{"formula": "LaMnO₆Te", "sg": "No. 15", "case": "(011) face, 2 O termination above 2 O and MnTe", "xc": "r2SCAN+U", "on-site magnetic moment μ of the outermost Mn atoms [Bohr magnetons]": 3.19}
{"formula": "CdCuF₄", "sg": "No. 140", "case": "(112) face, F termination above 2 F", "xc": "r2SCAN meta-GGA", "on-site magnetic moment μ of the outermost Cu atoms [Bohr magnetons]": 0.75}
{"formula": "O₈Sr₂V₃", "sg": "No. 12", "case": "(100) face, Sr termination above 4 O", "xc": "r2SCAN+U", "remark": "The ionisation energy lies outside the usual range, so it may be wrong", "on-site magnetic moment μ of the outermost V atoms [Bohr magnetons]": 0.80}
{"formula": "CoPd₈", "sg": "No. 139", "case": "(110) face, 3 Pd termination above CoPd₂", "xc": "r2SCAN meta-GGA", "on-site magnetic moment μ of the outermost Pd atoms [Bohr magnetons]": 0.25, "on-site magnetic moment μ of the outermost Co atoms [Bohr magnetons]": 2.40}
{"formula": "B₂PuRu", "sg": "No. 62", "case": "(101) face, Ru termination above 2 Pu", "xc": "r2SCAN meta-GGA", "on-site magnetic moment μ of the outermost Pu atoms [Bohr magnetons]": 4.77}
{"formula": "Gd₂O₇Si₂", "sg": "No. 14", "case": "(101̄) face, O termination above O, O and O", "xc": "r2SCAN meta-GGA", "on-site magnetic moment μ of the outermost Gd atoms [Bohr magnetons]": 6.81}
{"formula": "CuEuIn₄", "sg": "No. 63", "case": "(001) face, a half layer of EuCuIn termination above In", "xc": "r2SCAN meta-GGA", "on-site magnetic moment μ of the outermost Eu atoms [Bohr magnetons]": 6.92}
{"formula": "CCoY₂", "sg": "No. 71", "case": "(001) face, Y termination above CoC", "xc": "r2SCAN+rVV10", "on-site magnetic moment μ of the outermost Co atoms [Bohr magnetons]": 1.17}
{"formula": "Fe2VGa", "sg": "Fm-3m", "case": "(100) surface, ending in half a plane of Fe over VGa", "xc": "r2SCAN meta-GGA", "on-site magnetic moment μ of the outermost Fe atoms [Bohr magnetons]": 2.92}
{"formula": "Cr₅KS₈", "sg": "No. 12", "case": "(010) face, Cr5KS8 termination above Cr5KS8", "xc": "r2SCAN meta-GGA", "on-site magnetic moment μ of the outermost Cr atoms [Bohr magnetons]": 2.57}
{"formula": "F₆MnNi", "sg": "No. 148", "case": "(011̄2) face, F termination above 2 F", "xc": "r2SCAN+U", "on-site magnetic moment μ of the outermost Mn atoms [Bohr magnetons]": 2.46, "on-site magnetic moment μ of the outermost Ni atoms [Bohr magnetons]": 1.72}
{"formula": "Mg₂Ni₉Y", "sg": "No. 166", "case": "(0001) face, a half layer of Ni termination above Mg", "xc": "r2SCAN meta-GGA", "on-site magnetic moment μ of the outermost Ni atoms [Bohr magnetons]": 0.62}
{"formula": "Cr2VTe4", "sg": "C2/m", "case": "(20-1) surface, ending in Te over Cr, Te and V", "xc": "r2SCAN meta-GGA", "on-site magnetic moment μ of the outermost Cr atoms [Bohr magnetons]": 3.46, "on-site magnetic moment μ of the outermost V atoms [Bohr magnetons]": 2.39}
{"formula": "Mn₂Se₆Ta", "sg": "No. 12", "case": "(201̄) face, 2 Se termination above Se", "xc": "r2SCAN+rVV10", "on-site magnetic moment μ of the outermost Mn atoms [Bohr magnetons]": 3.46}
{"formula": "CaCrO₇P₂", "sg": "No. 2", "case": "(001) face, O termination above O", "xc": "r2SCAN+U", "on-site magnetic moment μ of the outermost Cr atoms [Bohr magnetons]": 2.98}
{"formula": "Al₂Gd", "sg": "No. 227", "case": "(100) face, a half layer of Gd termination above 2 Al", "xc": "r2SCAN meta-GGA", "on-site magnetic moment μ of the outermost Gd atoms [Bohr magnetons]": 7.44}
{"formula": "La₄LiNiO₈", "sg": "No. 65", "case": "(131) face, a half layer of O termination above 2 La", "xc": "r2SCAN+U", "on-site magnetic moment μ of the outermost Ni atoms [Bohr magnetons]": 0.89}
{"formula": "M-type GdO₄Ta", "sg": "No. 15", "case": "(111̄) face, O termination above Gd", "xc": "r2SCAN meta-GGA", "on-site magnetic moment μ of the outermost Gd atoms [Bohr magnetons]": 6.80}
{"formula": "Ca₂IrO₆Y", "sg": "No. 14", "case": "(010) face, O termination above O", "xc": "r2SCAN meta-GGA", "on-site magnetic moment μ of the outermost Ir atoms [Bohr magnetons]": 0.88}
{"formula": "MnO₈Se₂Sr", "sg": "No. 148", "case": "(21̄1̄12) face, 2 O (out of MnO8Se2Sr) termination above SrMnSe2O6 (out of MnO8Se2Sr) and MnO8Se2Sr", "xc": "r2SCAN+U", "on-site magnetic moment μ of the outermost Mn atoms [Bohr magnetons]": 4.18}
{"formula": "Ag₂GdSi₂", "sg": "No. 139", "case": "(101) face, a half layer of Gd termination above Ag", "xc": "r2SCAN meta-GGA", "on-site magnetic moment μ of the outermost Gd atoms [Bohr magnetons]": 7.11}
{"formula": "Eu₃NbO₆", "sg": "No. 14", "case": "(010) face, O termination above O and EuO", "xc": "r2SCAN meta-GGA", "on-site magnetic moment μ of the outermost Eu atoms [Bohr magnetons]": 6.43}
{"formula": "2H-CuFeO₂", "case": "(101̄0) face, CuO₂ termination above 2 Fe", "xc": "r2SCAN+U", "on-site magnetic moment μ of the outermost Fe atoms [Bohr magnetons]": 3.84}
{"formula": "Fe₄P₂Zr", "sg": "No. 136", "case": "(100) face, P termination above Fe", "xc": "r2SCAN meta-GGA", "on-site magnetic moment μ of the outermost Fe atoms [Bohr magnetons]": 3.01}